Computed values

DD-RSH-CAM run on P4Sn3 [P-43m], +1.6% biaxial strain in the (111) plane, other dimensions held finished: calculated band gap = 1.28 eV
MACE-MPA-0 (machine-learned potential) run on CoNi3Pd4 [R3m] finished: single-crystal elastic constant C44 = 66.12 GPa, Poisson's ratio ν_H in the Hill approximation = 0.321, v_L (polycrystal) = 5.147 km/s, transverse elastic wave velocity in the polycrystal = 2.644 km/s, Debye temperature from elastic wave velocities = 371.2 K
DFT (r2SCAN) run on AlF6NiTl [P312] finished: volumetric mass density = 4.885 g cm⁻³, average nearest-neighbour interatomic distance = 1.945 Å, lattice parameter along the a axis = 5.113 Å, c-axis lattice parameter = 6.066 Å, Al-site bond length averaged over the 6 nearest neighbours = 1.818 Å
rev-vdW-DF2 run on Hg4Se5Sn4Te3 [Cmm2] finished: calculated band gap = 0.00 eV
revTPSS run on Sr6TaO8 [Fm-3m] finished: average DOS within approximately ±0.4 eV of the Fermi level = 0.297 states/eV per atom
hybrid DFT (HSE06) run on CaCuS3Sc [Cmcm] finished: calculated band gap = 1.90 eV
DFT (r2SCAN) run on Al3As8Ga3In2 [P3m1], -2.4% biaxial strain in the (10-10) plane finished: cell volume per atom = 23.4 Å^3/atom
optB88-vdW run on Bi2NiRuTi2 [I-42d] finished: cell volume per atom = 20.0 Å^3/atom
r2SCAN+rVV10 run on IrSF [P3m1] (remark: doubtful) finished: electron effective mass = 1.21 mₑ
DFT (r2SCAN) run on Ir6Cu3AlIn2 [C2/m], on the lattice of Ag6Cu3AlIn2 finished: average DOS within approximately ±0.4 eV of the Fermi level = 1.019 states/eV per atom
DFT (r2SCAN) run on CuGa2LaPt4 [R-3m] finished: formation energy from the elements = -0.79 eV per atom
PET-OMat-S (machine-learned potential) run on Sc5SiTe4 [I4/m] finished: formation energy from the elements = -1.09 eV per atom